Calculated properties

According to DFT-r2SCAN, Zr3MnIr2 [P4/mmm] (remark: With all its spins parallel, the crystal lies 17 meV per spin above this order in r2SCAN, which is far more than in the model. So its spins don't follow the model, and none of these values can be relied on) has a mean spins with what they induce (Mn) of 2.56 μB.
According to DFT-r2SCAN, BaSrMgNbO6 [F-43m, cubic] has a mean spins with what they induce (O) of 0.17 μB.